[PBEsol] RuSi (space group Pm-3m), under a constant hydrostatic tension of 2 GPa, in tension along [111], other stresses relaxed, stress and strain counted from the hydrostatic state (remark: not checked against measurements; in r2SCAN an instability sets in before the peak): ideal tensile strength (ITS, first local maximum in true stress) = 21.0 GPa, nominal tensile strain at the stress maximum = 27.5 %
[HSE06 on r2SCAN geometries] a-InGaZnO (In:Ga:Zn = 1:3:6), O atom (bonded to 1 Ga and 3 Zn at 1.82 to 2.41 Å), defect-free, quenched sample 8 (remark: such values missed their lab check; a learned potential made the glass): ¹⁷O quadrupolar coupling constant C_Q = 3.72 MHz
[r2SCAN+rVV10] hydroxylated monoclinic HfO2(-111), with 2.3 terminal OH, 2.3 bridging OH and 2.3 H2O per nm², reaction O-H* + AlMe3 → O-AlMe2* + CH4 (first ligand exchange), 1.31 nm² cell (remark: this method missed its lab check on barriers): energy of the transition state above the separated reactants = -1.14 eV, energy barrier of the reverse surface reaction, from adsorbed products = 2.21 eV
[harmonic transition-state theory on rev-vdW-DF2] Al(CH3CH(CH2)CH3)2F* → Al(CH3CH(CH2)CH3)2* + F* on the Al-terminated Ni2Al3(10-11) surface (remark: this method missed its lab check on barriers): log10 of the forward rate constant in s⁻¹ at 200 °C = 6.7, log10 of the forward rate constant in s⁻¹ at 300 °C = 7.8, log10 of the forward rate constant in s⁻¹ at 400 °C = 8.6, log10 k_b (s⁻¹ per site, unit coverages) at 300 °C = 9.0, log10 of the reactive sticking coefficient at 300 °C = 0.0
[r2SCAN+rVV10//rev-vdW-DF2] the reaction Al(CH3CH(CH2)CH3)3Cl* → Al(CH3CH(CH2)CH3)3* + Cl* on Al/Ru-terminated RuAl(110) (remark: this method puts whole depositions too far uphill; the slab's lower magnetic state isn't used): Δ_rE for separately adsorbed species = -1.08 eV
[r2SCAN] Pt2Si (space group I4/mmm, no. 139), in tension along [001], other stresses relaxed (remark: past the first instability in r2SCAN): true tensile stress σ at ε = 47.5% = 34.3 GPa
[optB86b-vdW on r2SCAN geometries] TaSi2 (space group P6_222, no. 180), vacancy-assisted rhodium migration, on Si's site, paired with a vacancy of Si, rich limits set by the pure elements or spontaneous vacancies, ignoring other compounds (remark: the same calculation in r2SCAN missed its lab check; diffusion in real samples may be far faster): activation energy of diffusion with equilibrium vacancies, Ta-rich = 1.90 eV, activation energy of diffusion with equilibrium vacancies, Si-rich = 2.58 eV
[r2SCAN] Ga-Zn-O in the amorphous phase (Ga:Zn at. ratio 5:1), O atom (bonded to 3 Ga; 3.51 Å from the defect) at interstitial H (charge -1; as a hydroxyl; nearest metals Ga at 2.5 Å, Zn at 2.5 Å, Ga at 2.6 Å, Ga at 2.7 Å and Ga at 2.9 Å) (remark: such values missed their lab check; a learned potential made the glass; metals trap two of the electrons): ¹⁷O quadrupolar coupling constant C_Q = 5.10 MHz, EFG tensor asymmetry = 0.10
[r2SCAN+rVV10] amorphous SiO2 carrying 2.1 O-bound trimethylsilyl groups and 2.1 OH on each square nanometer, etch step (*O)3Si(OH) + HF(g) + HF(g) → (*O)2SiF(OH) + *OH + HF(g) (HF breaking the Si-O back bond, with a second HF as the proton's relay), at the Si that starts bonded to O at 1.60, O at 1.61, O at 1.62 and O at 1.65 Å, whose 1.60 Å bond breaks, 1.45 nm² cell (remark: one patch of a glass that a learned potential made; one site of one small amorphous model): r(Si–F) (newly formed bond, product) = 1.59 Å, r(O–H) (newly formed bond, product) = 0.96 Å
[rev-vdW-DF2] Ir(EtCp)(cod) adsorbed on Ir(111) precovered with 5.6 CO per nm², 1.61 nm² cell, cod: 1,5-cyclooctadiene: shortest C–Ir bond length between adsorbate and surface = 2.22 Å, longest intra-adsorbate C-C bond length = 1.54 Å, maximum Ir-C bond length within the adsorbate = 2.37 Å
[r2SCAN+rVV10 on rescaled rev-vdW-DF2 geometries] interstitial fluorine just below the copper (100) surface, the most weakly bound atom of an adsorbed layer of 5.1 F atoms/nm² (3 per cell), with the others left on the surface, most stable site 2.15 to 4.3 Å deep (remark: the same calculation in rev-vdW-DF2 missed its lab check on pure metals; metastable, as a structure with another adatom moved lies lower): energy referenced to fluorine adsorbed on the surface = 3.18 eV
[HSE06] monoclinic ZrO2 (space group P21/c), Cl on O's site next to Y on Zr's site, charge +1, spin 1/2, on the O site with 3 Zr at a mean 2.09 Å, about C1 symmetry, nucleus: O with 4 Zr at 2.17 to 2.28 Å, 2.82 Å from the atom with the most spin (remark: this charge is never the stable one): local p-channel spin population (PAW-sphere projection) = 0.019 electrons
[HSE06] trigonal LiNbO3, hydrogen at the oxygen position (remark: the host's gap is unsure; this method missed its lab check): E_CBM - E(+/0) = 0.75 eV
[r2SCAN] a-InGaZnO (In:Ga:Zn = 1:1:4), Zn atom (with a share of the trapped electrons; neighbours O at 1.96, 1.99 and 2.04 Å; nearest metal Zn at 2.48 Å; 2.11 Å from the defect) at an O vacancy with one H 3.8 Å away (charge -1; as H on metal; the missing O was bonded to 1 In, 1 Ga and 2 Zn; the metals nearest to the vacant site are Zn at 1.6 Å, In at 1.6 Å, Zn at 2.1 Å, Zn at 2.4 Å and Ga at 2.9 Å) (remark: not checked against measurements; a learned potential made the glass; it may ionize in a larger cell; metals trap two of the electrons, and in HSE06 such forms are almost never as stable as charge +1; without the cell's charged background, about 0.2 eV higher per unit of positive charge; with the core hole its sign may differ): initial-state Zn 1s core-level shift (CLS) from the mean Zn binding energy in the defect-free film = 0.64 eV, initial-state Zn 1s core-level binding energy shift relative to the same atom in the defect-free structure = 0.82 eV
[B3LYP-D4/C-PCM] TS2 structure on the Ta–O cleavage pathway of TaO(OH)2-OTaO(OH)2 (a molecular model of Ta2O5) reacting with HF in water, 3 further explicit waters, etchant at 1 mol/L, a path on which the metal first binds the new group; at this point: H transfer: Ta–O distance to the leaving group = 1.937 Å, modulus of the imaginary frequency ω_i = 1231 cm^-1
[r2SCAN] Ga-Zn-O in the amorphous phase (Ga:Zn at. ratio 2:1), Ga atom (bonded to 5 O; 2.27 Å from the defect) at interstitial H (charge +1; as a hydroxyl; nearest metals Ga at 2.3 Å, Zn at 2.6 Å, Zn at 2.6 Å, Ga at 3.0 Å and Zn at 3.3 Å) (remark: such values missed their lab check; a learned potential made the glass): NQCC C_Q for Ga-71 = 11.8 MHz, EFG tensor asymmetry = 0.86
[ωB97M-V//ωB97X-D3(BJ)] gas-phase reaction WO(OH)3F + H2O → WO(OH)4 + HF: Eckart tunneling coefficient of the highest-lying transition state at 100 °C = 1, Eckart tunneling coefficient of the highest-lying transition state at 200 °C = 1, Eckart tunneling coefficient of the highest-lying transition state at 300 °C = 1, Eckart tunneling coefficient of the highest-lying transition state at 400 °C = 1
[r2SCAN+rVV10 with HSE06 band edges + a polaron self-interaction correction] MgZnSe2 (space group P-4m2), interstitial F, an ordered alloy (remark: a lower state may be missing; a charge may not be stable): zero-phonon transition energy for electron capture by the q = 0 defect = 2.16 eV, Franck–Condon shift for electron capture at charge 0 = 1.21 eV, average phonon energy for electron capture in charge state 0 = 19 meV, lower limit on the Huang–Rhys factor for electron capture by a center of charge 0 = 63.4, classical barrier for nonradiative electron capture in the 0 charge state = 0.19 eV, free-to-bound emission linewidth at room temperature (electron capture in charge state 0) = 0.60 eV
[PBEsol ΔSCF on r2SCAN+rVV10 geometries] hydroxylated w-ZnO(0001) with a bridging OH coverage of 5.6 nm⁻², C atom (in C3H10NOSn; bonded to 3 H and N; one of 2 alike) of the adsorbed product of the step O-SnMe(NMe2)2* + H2O → O-SnMe(NMe2)(OH)* + HNMe2 (earlier: SnMe(NMe2)3 binds at O-H and loses NMe2 as HNMe2), coverage 0.92 per nm² (remark: its lab check passed, but had no case like this; the slab has an unscreened polarization field; the slab's own field lowers the top's lines by roughly 0.2 eV against the substrate's; the product may have lower forms): C 1s core ionization energy (relative to the vacuum level of the surface with no adsorbate, calibrated using one experimental peak) = 288.91 eV
[LAK with a full core hole on r2SCAN geometries] amorphous In-Ga-Zn oxide (In:Ga:Zn = 2:1:3), O atom (neighbours Zn at 1.95 Å (which has 4 O), Zn at 1.96 Å (4 O), Ga at 1.98 Å (5 O), Zn at 2.09 Å (5 O)), defect-free, quenched sample 7, 1 eV broadening, energy scale calibrated to ZnO's measured peak (remark: not checked against measurements; a learned potential made the glass): X-ray absorption cross-section σ at O K-edge peak 1 of 6 = 0.80 Mb, oxygen K-edge photoabsorption cross section at peak 2 of 6 = 0.77 Mb, O K-edge XAS peak height (absolute cross section, 3rd of 6 peaks) = 0.73 Mb, O K-edge XAS peak cross-section (peak 4 of 6) = 0.63 Mb, O K-edge XAS peak cross-section (peak 5 of 6) = 0.61 Mb, O K-edge XAS peak cross-section (peak 6 of 6) = 0.59 Mb
[LAK on r2SCAN geometries] In-Zn-O in the amorphous phase (In:Zn at. ratio 2:1), In atom (bonded to 5 O; 3.29 Å from the defect) at interstitial H (charge -1; as H on metal; nearest metals Zn at 1.6 Å, Zn at 2.4 Å, In at 2.7 Å, In at 3.3 Å and In at 3.4 Å) (remark: such values missed their lab check, which had only other elements; a learned potential made the glass; usually not the lowest form at this charge): quadrupole coupling constant C_Q of ¹¹⁵In = 200 MHz
[r2SCAN+rVV10] perovskite-phase GdScO3, (111) film at -2% biaxial strain, space group P21/c (remark: not checked against measurements): CN_eff(Sc) = 6, max. Sc displacement from ideal site = 0.00 Å, max. O displacement from ideal site = 0.74 Å
[r2SCAN] Nb4N3 (space group I4/mmm), Cl migration by the interstitial mechanism, on the way Cl takes a site of N and pushes that atom out, at the highest saddle for diffusion in three dimensions, Cl next to 4 Nb and 2 N, host Nb/N displaced off the lattice sites: q_Bader(Cl) = -0.93 e, QTAIM atomic basin volume of Cl = 14.2 Å³
[RPBE//rev-vdW-DF2] CH3CHI adsorbed on Ru(0001) precovered with 1.3 hfac per nm², 1.59 nm² cell, hfac: hexafluoroacetylacetonate (remark: the same calculation in rev-vdW-DF2 missed its lab check on clean surfaces; the clean surface's cell may differ in width): coverage-induced change in adsorption energy from the clean surface (positive if weaker) = -1.75 eV
[HISS + transition-state theory with a kT/h prefactor] regular O atom near the interface of SiO2 on Si0.75Ge0.25(001) strained to Si, 0.5 Å into the amorphous SiO2 from interface 1, total charge +1, reaction: H in a bond of the channel → H on the interface's O (remark: one path at one site in one model; not checked against measurements): zero-point-corrected log10 of the reverse reaction rate in s⁻¹ at 125 °C = -3.5, zero-point-corrected log10 of the reverse reaction rate in s⁻¹ at 400 °C = 3.4
[rev-vdW-DF2] COH(ads) → OH(ads) + C(ads) on mixed-terminated (Hf/N) HfN(100) (remark: not checked against measurements): Δ_rE for separately adsorbed species = -1.73 eV
[HSE06] near-interface arsenic vacancy at the Al2O3/In0.5Ga0.5As(001) interface with cation termination, 7.9 Å into the In0.5Ga0.5As from interface 1, the upper cation-terminated (001) face of In0.5Ga0.5As against Al2O3, at a site bonded to 2 Ga + 2 In (remark: one site in one model; the defect moves or rebonds away from this site): net spin magnetic moment in charge state -3 = 0.00 μ_B, shortest Ga–In separation across the vacancy, charge state -3 = 2.65 Å
[r2SCAN+rVV10] CoCl2(10-14) with one added CoCl2 unit, reaction Co* + Cl* + CH3OH(g) → Co(OCH3)* + HCl(g) at the added Co atom (originally bonded to 4 Cl), 1.49 nm² cell (remark: not checked against measurements): energy of reaction for ligand uptake = 0.17 eV
[LAK] Al_Ta in an amorphous-Ta2O5 stack between TiN(001) electrodes carrying 5.2×10¹⁴ additional O per cm², 2.8 Å from the electrode's outer plane at interface 1, at a site bonded to 1 N + 6 O, 8.6×10¹³ per cm² (remark: one site in one model; includes a wider rearrangement of the stack; only its sign was checked against measurements): change in n-type Schottky barrier height, ΔSBH_n (positive with rising EWF) = 0.00 eV
[RPBE at r2SCAN's lattice] 4H-SiC, antisite silicon on the carbon sublattice complexed with chlorine at the carbon position, 4H polytype, charge +2, Cs symmetry, local vibrational mode: the highest of 2, in a phonon gap (remark: its lab check passed, but had no case like this): harmonic wavenumber ν̃ = 686 cm^-1
[r2SCAN+rVV10] single platinum atom adsorbed on a suspended GaS monolayer (remark: such values missed their lab check): E(+/0) - E_VBM = -0.06 eV, E_CBM - E(+/0) = 2.86 eV, ε(+1/0) − E_vac = -6.55 eV, E(0/−) - E_VBM = 2.35 eV, E_CBM - E(0/−) = 0.45 eV, ε(0/-1) − E_vac = -4.14 eV
[HSE06+D3(BJ)//r2SCAN+rVV10] Re_4/GaAs(110) (clean surface), lowest form found, unreacted with the surface (remark: the same calculation in r2SCAN+rVV10 missed its lab check; may include a change of the surface itself; rests on an intact structure that is metastable against reacting with the surface; the flat form isn't level): binding energy per atom relative to isolated adatoms (positive = bound) = 1.35 eV, mean adsorption energy per atom relative to free atoms (positive = exothermic) = 4.80 eV, energy cost of dividing into two surface-bound clusters with 2 and 2 atoms = 2.58 eV